Computed values

[DFT-r2SCAN] tungsten molybdenum nitride WMo5N6 in R32, rhombohedral: density of states within about 0.4 eV of the Fermi level = 0.546 states/eV per atom
[HSE12s] niobium titanium carbide Nb2Ti3C5 in R-3m, rhombohedral, neutral vacant titanium site (site 1 of 2), supercell size: 40 atoms (remark: doubtful: the cell's symmetry or starting geometry may have kept it from a lower structure): density of states within about 0.4 eV of the Fermi level = 0.204 states/eV per atom
[HISS] intermetallic Ti2V2Cu in Fmmm, orthorhombic: density of states within about 0.4 eV of the Fermi level = 0.801 states/eV per atom
[optB86b-vdW] NbW3Se7Te in P3m1, neutral Se vacancy (site 4 of 7), 48-atom cell: density of states within about 0.4 eV of the Fermi level = 0.174 states/eV per atom
[AM05] A15 Nb3Al in Pm-3n: density of states within about 0.4 eV of the Fermi level = 1.283 states/eV per atom
[DFT-r2SCAN] titanium aluminum nitride Ti5Al2N3 in R-3m, rhombohedral, hafnium substituting for titanium (site 2 of 3), on 1 of 20 sublattice sites: density of states within about 0.4 eV of the Fermi level = 0.434 states/eV per atom
[TM] intermetallic IrAgCu6 in P4/mmm, tetragonal, neutral vacant copper site (next to 2 Ag, 8 Cu and 2 Ir), supercell size: 32 atoms: density of states within about 0.4 eV of the Fermi level = 0.626 states/eV per atom
[DFT (LDA)] chromium nickel germanide CrNiGe in Cmcm, orthorhombic, neutral germanium-on-chromium antisite, supercell size: 24 atoms: density of states within about 0.4 eV of the Fermi level = 0.618 states/eV per atom, spin polarisation near the Fermi level = -4.58 %, net spin moment of the cell = 1.824 μB, largest spin moment on one atom = 2.554 μB
[HISS] lanthanum gold gallium germanide La3AuGa3Ge2 in P31m, trigonal, cadmium substituting for gold, on 1 of 6 sublattice sites: density of states within about 0.4 eV of the Fermi level = 0.347 states/eV per atom
[SG4] intermetallic SrMg2Ag9 in C2/m, monoclinic: density of states within about 0.4 eV of the Fermi level = 0.338 states/eV per atom
[DFT-r2SCAN] intermetallic BaSr2Ca3 in P4/mmm, tetragonal, neutral nitrogen interstitial, supercell size: 24 atoms: density of states within about 0.4 eV of the Fermi level = 1.281 states/eV per atom
[DFT-PBEsol] PtPd3P in C2/m, Zn substituting for Pt, 1 in 6: density of states within about 0.4 eV of the Fermi level = 0.425 states/eV per atom